Task: estimate the r2SCAN meta-GGA result for the (100) Ga₂Mn surface in P4/mmm.
Answer: surface energy per unit area 1.1 J m⁻²

Q: What does r2SCAN+rVV10 give for the (11-20) surface of Cu6I5Br in P3m1?
A: The surface energy per unit area is 0.3 J m⁻².

Q: What does r2SCAN meta-GGA give for the (140) orthorhombic CaO₃Sn surface?
A: The surface energy per unit area is 1.5 J m⁻².

Task: estimate the r2SCAN+rVV10 result for the (210) Ca₃Cl₃P surface in Pm3̄m.
Answer: surface energy per unit area 0.7 J m⁻²